DFT results

crystal & symmetry & functional & remark & alloy formation enthalpy from the Cmmm parent compounds La$_3$YSb$_4$ and La$_3$YBi$_4$ [meV/atom] \\
\hline
orthorhombic La$_3$YBi$_2$Sb$_2$ & Cmmm & BLYP & doubtful: it includes the strain energy of another functional's geometry & 6.244 \\
orthorhombic La$_3$YBiSb$_3$ & Amm2 & BLYP & doubtful: it includes the strain energy of another functional's geometry & 0.421 \\